Computed values

At the r²SCAN level, MgO2 (Pa-3) shows a strain at the best match to 4H-SiC(0001) that keeps its symmetry of 10.0 %, a smallest cell that fits 4H-SiC(0001) within 2% of 156 Å², a strain at the best simple match to 4H-SiC(0001) that keeps its symmetry of 10.0 % and a strain at the best simple match to 4H-SiC(0001) of 10.0 %.

At the r²SCAN level, 1:2 ordered perovskite Ta2ZnBa3O9 shows a strain at the best match to 4H-SiC(0001) that keeps its symmetry of 6.4 %, a smallest cell that fits 4H-SiC(0001) within 2% of 123 Å², a strain at the best simple match to 4H-SiC(0001) that keeps its symmetry of 6.4 % and a strain at the best simple match to 4H-SiC(0001) of 6.4 %.

At the r²SCAN level, Ti2CS (P63/mmc) shows a strain at the best match to 4H-SiC(0001) that keeps its symmetry of 3.9 %, a smallest cell that fits 4H-SiC(0001) within 2% of 107 Å², a strain at the best simple match to 4H-SiC(0001) that keeps its symmetry of 3.9 % and a strain at the best simple match to 4H-SiC(0001) of 3.9 %.

At the r²SCAN level, ordered Hf0.75Ti0.25N (R-3m) shows a strain at the best match to 4H-SiC(0001) that keeps its symmetry of 2.6 %, a smallest cell that fits 4H-SiC(0001) within 2% of 107 Å², a strain at the best simple match to 4H-SiC(0001) that keeps its symmetry of 2.6 % and a strain at the best simple match to 4H-SiC(0001) of 2.6 %.

According to r²SCAN, YF3 (P-3c1) has a strain at the best match to 4H-SiC(0001) that keeps its symmetry of 9.0 %, a smallest cell that fits 4H-SiC(0001) within 2% of 156 Å², a strain at the best simple match to 4H-SiC(0001) that keeps its symmetry of 9.0 % and a strain at the best simple match to 4H-SiC(0001) of 9.0 %.

At the r²SCAN level, Ta2Ba3O8 (R-3m) shows a strain at the best match to 4H-SiC(0001) that keeps its symmetry of 1.3 %, a smallest cell that fits 4H-SiC(0001) within 2% of 33 Å², a strain at the best simple match to 4H-SiC(0001) that keeps its symmetry of 1.3 % and a strain at the best simple match to 4H-SiC(0001) of 1.3 %.

At the r²SCAN level, Cd3Na2F8 (R-3m) shows a strain at the best match to 4H-SiC(0001) that keeps its symmetry of 7.8 %, a smallest cell that fits 4H-SiC(0001) within 2% of 156 Å², a strain at the best simple match to 4H-SiC(0001) that keeps its symmetry of 7.8 % and a strain at the best simple match to 4H-SiC(0001) of 7.8 %.

At the r²SCAN level, pyrochlore Sn2Bi2O7 (Fd-3m) shows a strain at the best match to 4H-SiC(0001) that keeps its symmetry of 18.1 %, a smallest cell that fits 4H-SiC(0001) within 2% of 230 Å², a strain at the best simple match to 4H-SiC(0001) that keeps its symmetry of 18.1 % and a strain at the best simple match to 4H-SiC(0001) of 18.1 %.